A vacancy of C next to interstitial H in 4H-SiC (P63mc) (4H polytype, charge 0, spin 1/2, on the quasi-cubic site of C, about Cs symmetry, nucleus: H with 2 Si at 1.56 to 1.75 Å, part of the defect, 1.75 Å from the atom with the most spin) was studied in HSE06 hybrid DFT, where its A_iso(¹H) equals -62.0 MHz, its axial component b of the ¹H hyperfine tensor (with A∥ = a + 2b) equals 21.0 MHz, its net spin within the atom's Voronoi cell equals 0.150 electrons, its s-orbital spin population in the atom's PAW sphere equals -0.015 electrons and its l = 1 component of the spin population in the atom's PAW sphere equals 0.011 electrons.

Within r2SCAN on HSE06 geometries, H_i–Va_Si in low quartz (silica) (charge 0, spin 1/2, about C1 symmetry, nucleus: H with 1 O at 0.96 Å, part of the defect, 2.45 Å from the atom with the most spin) is found to have an A_iso(¹H) of 0.26 MHz, an axial component b of the ¹H hyperfine tensor (with A∥ = a + 2b) of 4.78 MHz and a net spin within the atom's Voronoi cell of 0.000 electrons.